Computed values

In the lab, Hf2Lu2O7 (defect-fluorite, Fm-3m) shows a density of 9.95 g/cm³. monoclinic Hf2Lu2O7 (space group C2/m) was studied in r2SCAN meta-GGA, where its density equals 7.92 g/cm³, its energy above competing phases equals 129 meV/atom and its cohesive energy equals 7.47 eV/atom.

Within HSE06 hybrid DFT, trigonal As2InY (space group P3m1) is found to have a calculated least direct gap of 0.90 eV and a calculated band gap with spin-orbit coupling of 0.80 eV.